Q: What does r²SCAN give for Mg6PdAu5 (space group Immm)?
A: The Fermi-level density of states g(E_F) in the presence of SOC is 0.29 per eV per atom.

Q: What does r²SCAN give for CaPd2Ga (space group P63/mmc, No. 194)?
A: The modulus of elasticity in shear is 31.9 GPa, the E is 82.5 GPa, the Poisson's ratio σ is 0.29, the crystal density is 6.94 g/cm^3, the inverse volume compressibility is 59.8 GPa and the universal anisotropy is 0.45.